DFT results

platinum monoboride in P$\bar{3}$m1, No. 164 by MS0 → density of states within about 0.2 eV of the Fermi level 0.087 states/eV per atom
Pd$_{5}$Ge in R32, No. 155 by SCAN+rVV10 → density of states within about 0.2 eV of the Fermi level 0.696 states/eV per atom
PdIn in P6$_{3}$/mmc, No. 194, lattice fixed to that of AuIn by DFT-r2SCAN → density of states within about 0.2 eV of the Fermi level 0.360 states/eV per atom, mean Fermi velocity 8.845 10⁵ m/s
BaRhAu$_{2}$ in R$\bar{3}$m, No. 166, lattice fixed to that of BaRhCu$_{2}$ by r2SCAN+SOC → density of states within about 0.2 eV of the Fermi level 0.678 states/eV per atom, mean Fermi velocity 3.872 10⁵ m/s
ZnAgCu in I4mm, No. 107 by r2SCAN+SOC → density of states within about 0.2 eV of the Fermi level 0.268 states/eV per atom, mean Fermi velocity 11.52 10⁵ m/s
hexagonal InFeO3 in P63/mmc, at 3 GPa by LDA (VWN) (remark: not the ground state) → density of states within about 0.2 eV of the Fermi level 0.778 states/eV per atom, spin polarisation near the Fermi level -59.38 %, largest spin moment on one atom 2.395 μB
IrPtSn$_{4}$ in P4/mmm, No. 123 by DFT-r2SCAN → density of states within about 0.2 eV of the Fermi level 0.244 states/eV per atom, Drude plasma energy (mean over directions) 5.111 eV, Drude plasma energy (in the basal plane) 5.257 eV, resistivity times mean free path, ρλ (mean over directions) 19.92 10⁻¹⁶ Ω m², resistivity times mean free path, ρλ (in the basal plane) 18.91 10⁻¹⁶ Ω m², resistivity times mean free path, ρλ (along c) 22.33 10⁻¹⁶ Ω m²
Mo$_{2}$TiTe$_{6}$ in R$\bar{3}$, No. 148 by r2SCAN+rVV10 → density of states within about 0.2 eV of the Fermi level 0.440 states/eV per atom
Sc$_{2}$GeTe in R3m, No. 160 by DFT-r2SCAN → density of states within about 0.2 eV of the Fermi level 0.181 states/eV per atom, mean Fermi velocity 3.954 10⁵ m/s, Drude plasma energy (mean over directions) 1.833 eV, Drude plasma energy (in the basal plane) 1.581 eV, Drude plasma energy (along c) 2.252 eV, resistivity times mean free path, ρλ (mean over directions) 69.46 10⁻¹⁶ Ω m²
TiNbNi2Zn2 in P-3m1, -2% uniaxial strain along [1-100] by DFT-r2SCAN → density of states within about 0.2 eV of the Fermi level 0.420 states/eV per atom, energy relative to the unstrained cell 4.225 meV/atom, uniaxial stress, positive in tension -5.094 GPa
TiPtAuCu in I$\bar{4}$m2, No. 119 by WC → density of states within about 0.2 eV of the Fermi level 0.864 states/eV per atom, mean Fermi velocity 1.575 10⁵ m/s
FeCoAl$_{2}$ in Fm$\bar{3}$m, No. 225, 10 GPa by HSE12 → density of states within about 0.2 eV of the Fermi level 0.217 states/eV per atom, mean Fermi velocity 8.713 10⁵ m/s
ZrNi2Si2 in I4/mmm, -2.25% biaxial strain in the (110) plane, other dimensions held by DFT-r2SCAN → density of states within about 0.2 eV of the Fermi level 0.521 states/eV per atom, energy relative to the unstrained cell 19.94 meV/atom, mean in-plane stress, positive in tension -11.11 GPa
Pd$_{5}$AgSi in P4/mmm, No. 123 by DFT-HSE06 → density of states within about 0.2 eV of the Fermi level 0.268 states/eV per atom, shear modulus (Hill average) 46.78 GPa, Young's modulus (Hill average) 127.5 GPa, elastic constant C11 203.5 GPa, elastic constant C12 139.7 GPa, elastic constant C13 123.5 GPa
niobium monosulfide in P$\bar{6}$m2, No. 187, (10$\bar{1}$0)-plane biaxial strain: -1% by DFT-HSE06 → density of states within about 0.2 eV of the Fermi level 0.497 states/eV per atom, mean Fermi velocity 6.875 10⁵ m/s, energy relative to the unstrained cell 2.970 meV/atom, mean in-plane stress, positive in tension -3.684 GPa
tin selenide in P3m1, No. 156 by rMS-RPBEl → density of states within about 0.2 eV of the Fermi level 0.051 states/eV per atom
ZrRh$_{2}$Cu in P4/mmm, No. 123 by DFT-r2SCAN → density of states within about 0.2 eV of the Fermi level 0.803 states/eV per atom, mean Fermi velocity 3.177 10⁵ m/s, Drude plasma energy (mean over directions) 4.391 eV, Drude plasma energy (in the basal plane) 4.637 eV, Drude plasma energy (along c) 3.853 eV, resistivity times mean free path, ρλ (mean over directions) 11.69 10⁻¹⁶ Ω m²
TiMo$_{2}$TaSi$_{4}$ in Pmm2, No. 25, -1.5% uniaxial strain parallel to [010] by LAK → density of states within about 0.2 eV of the Fermi level 0.436 states/eV per atom
Sr$_{2}$IrRhN$_{2}$ in Pmmm, No. 47 by SCAN+rVV10 → density of states within about 0.2 eV of the Fermi level 0.323 states/eV per atom
Heusler MnPd$_{2}$In, 10 GPa by rVV10+SOC → density of states within about 0.2 eV of the Fermi level 0.485 states/eV per atom, largest spin moment on one atom 3.710 μB, largest orbital moment on one atom, in size 0.014 μB [experiment: MnPd2In (cubic, Fm-3m) at ambient pressure: ordered moment = 4.3 μB (for Mn, 4.2 K)]
BaAuZn$_{2}$Sn in I4mm, No. 107 by DFT-r2SCAN → density of states within about 0.2 eV of the Fermi level 0.369 states/eV per atom
Fe$_{3}$PbSb$_{2}$ in P$\bar{6}$m2, No. 187 by PBEsol+SOC → density of states within about 0.2 eV of the Fermi level 0.892 states/eV per atom, largest spin moment on one atom 2.453 μB, largest orbital moment on one atom, in size 0.087 μB
CuInSn in F$\bar{4}$3m, No. 216 by r2SCAN-L → density of states within about 0.2 eV of the Fermi level 0.372 states/eV per atom, mean Fermi velocity 11.39 10⁵ m/s
PdNi$_{2}$Ga in P4/mmm, No. 123, (110)-plane biaxial strain: +0.8% by MS-PBEl → density of states within about 0.2 eV of the Fermi level 0.516 states/eV per atom, mean Fermi velocity 3.246 10⁵ m/s, spin polarisation near the Fermi level -59.82 %, largest spin moment on one atom 0.505 μB, energy relative to the unstrained cell 1.421 meV/atom, mean in-plane stress, positive in tension 2.565 GPa